Calculated properties

[RPBE ΔSCF on r2SCAN+rVV10 geometries] pristine Cu(111), C atom (in C6H16NSi; bonded to 3 H and C; one of 4 alike) of reacted SiH3(NiPr2) (split into C6H16NSi (on Cu) and H (on Cu)), θ = 1.14 nm⁻² (remark: not checked against measurements; other products may be lower; the hole is probably overscreened in this small cell; a charge-transfer final state, so the main line may lie higher): core-level C 1s binding-energy shift (relative to C bonded to 3 H and C in gaseous SiH3(NiPr2), after adding the adsorbate-free surface's work function) = -0.30 eV
[HSE06 ΔSCF on r2SCAN+rVV10 geometries] aminated monoclinic HfO2(001) slab with 3.8 NH2 and 3.8 OH per nm², both in bridge sites, C atom (in C5H7O2; bonded to 3 H and C; one of 2 alike) of reacted acetylacetone (enol) (split into C5H7O2 (on Hf) and H (on N)), θ = 0.95 nm⁻² (remark: not checked against measurements; the surface is metastable, as it has a lower form; other products may be lower): core-level C 1s binding-energy shift (relative to C bonded to 3 H and C in gaseous Hacac, a mean over 2 such atoms) = -0.99 eV
[PBEsol ΔSCF on r2SCAN+rVV10 geometries] pristine Co(0001), C atom (bonded to 2 H and 2 C; one of 2 alike) of intact adsorbed tricarbonyl(1,3-cyclohexadiene)ruthenium, θ = 1.19 nm⁻² (remark: not checked against measurements; the hole is probably overscreened in this small cell; a charge-transfer final state, so the main line may lie higher): core-level C 1s binding-energy shift (relative to C bonded to 2 H and 2 C in gaseous Ru(chd)(CO)3, after adding the adsorbate-free surface's work function) = -0.74 eV
[PBEsol ΔSCF on r2SCAN geometries] 4H-SiC in #186, Mg-on-Si substitution next to antisite C on the Si sublattice (Mg_Si–C_Si), 4H polytype, charge -2, on the Si site with 4 C at 1.88 to 1.89 Å, atom: C with 4 C at 1.59 to 1.71 Å, part of the defect (remark: such values missed their lab check): core-level C 1s binding-energy shift (relative to the mean over C's sites in the perfect crystal) = 2.36 eV
[r2SCAN ΔSCF on r2SCAN+rVV10 geometries] α-cristobalite SiO2(101) surface with 4.9 single silanol groups per nm², C atom (in C8H19HfN2O2; bonded to 3 H and C; C-C 1.49 Å) of the adsorbed product of the step O-Hf(NEtMe)3* + AcOH → O-Hf(NEtMe)2(OAc)* + HNEtMe (earlier: Hf(NEtMe)4 binds at O-H and loses NEtMe as HNEtMe), θ = 0.61 nm⁻² (remark: not checked against measurements; the product may have lower forms): core-level C 1s binding-energy shift (relative to C bonded to 3 H and C in gaseous AcOH) = -0.47 eV, initial-state part of the C 1s shift (relative to C bonded to 3 H and C in gaseous AcOH) = 0.37 eV, final-state (screening) part of the C 1s shift (relative to C bonded to 3 H and C in gaseous AcOH) = -0.84 eV
[PBEsol ΔSCF on r2SCAN+rVV10 geometries] OH- and NH-covered beta-phase Si3N4(0001) (6.0 and 6.0 per nm², respectively), C atom (bonded to H, O and 2 C) of intact adsorbed AlMe2(OiPr), θ = 0.67 nm⁻² (remark: not checked against measurements; the surface is metastable, as it has a lower form): core-level C 1s binding-energy shift (relative to C bonded to H, O and 2 C in gaseous AlMe2(OiPr)) = -0.21 eV
[PBEsol ΔSCF on r2SCAN+rVV10 geometries] bare C54-TiSi2(001), C atom (bonded to 3 H and N; C-N 1.47 Å; one of 4 alike) of intact adsorbed Sn(NMe2)4, coverage 0.64 per nm² (remark: not checked against measurements; the thin slab distorts; the surface is metastable, as it has a lower form; partly dissociated, with a bond stretched by over 18%; at best metastable, as a reacted form is lower): core-level C 1s binding-energy shift (relative to C bonded to 3 H and N in gaseous Sn(NMe2)4, after adding the adsorbate-free surface's work function) = -1.72 eV
[PBEsol ΔSCF on r2SCAN+rVV10 geometries] (2×1)-reconstructed Si(100) surface with one Si–OH and one Si–H per dimer, all Si–OH on the same side of the row, C atom (bonded to 3 H and C; one of 4 alike) of intact adsorbed Hf(NEtMe)4, θ = 0.42 nm⁻² (remark: not checked against measurements; the surface is metastable, as it has a lower form; at best metastable, as a reacted form is lower): core-level C 1s binding-energy shift (relative to C bonded to 3 H and C in gaseous Hf(NEtMe)4) = -0.63 eV
[PBEsol ΔSCF on r2SCAN+rVV10 geometries] AlN(10-10) with one NH2 on each surface Al atom and one H on each surface N atom, C atom (in C2H8AlN2; bonded to 2 H, C and Al) of the adsorbed product of the step N-AlEt2* + N2H4 → N-AlEt(NHNH2)* + C2H6 (earlier: AlEt3 monomer binds at N-H and loses Et as C2H6), θ = 1.08 nm⁻² (remark: not checked against measurements; the product may have lower forms): core-level C 1s binding-energy shift (relative to C bonded to 2 H, C and Al in gaseous AlEt3) = -1.59 eV
[r2SCAN ΔSCF on r2SCAN+rVV10 geometries] surface-hydroxylated (0001) α-Al2O3 (areal density of bridging OH = 15.3 nm⁻²), C atom (in a molecule with no bond to the surface; bonded to 3 H and C) of intact adsorbed butanal, θ = 0.73 nm⁻² (remark: not checked against measurements): core-level C 1s binding-energy shift (relative to C bonded to 3 H and C in gaseous butanal) = -0.98 eV, initial-state part of the C 1s shift (relative to C bonded to 3 H and C in gaseous butanal) = -0.10 eV, final-state (screening) part of the C 1s shift (relative to C bonded to 3 H and C in gaseous butanal) = -0.88 eV
[HSE06 ΔSCF] SiO2/4H-SiC structure (polar faces) after nitridation, C atom (bonded to 4 Si at 1.94 to 1.96 Å; 1.2 Å from the defect's centre; 0.6 Å into the 4H-SiC from the interface at the C face (000-1) of 4H-SiC) at an O vacancy (charge 0; 0.6 Å into the amorphous SiO2 from the interface at the C face (000-1) of 4H-SiC) in a stack (remark: atoms' shifts narrowly missed their lab check; one small model of the interface; a lower structure may be missing): core-level C 1s binding-energy shift (relative to the same atom without the defect) = -1.27 eV
[HSE06 ΔSCF on r2SCAN+rVV10 geometries] bare anatase TiO2(101), C atom (bonded to 3 H and Al; one of 2 alike) of intact adsorbed AlMe3, coverage 0.86 per nm² (remark: not checked against measurements): core-level C 1s binding-energy shift (relative to C bonded to 3 H and Al in gaseous AlMe3) = -1.42 eV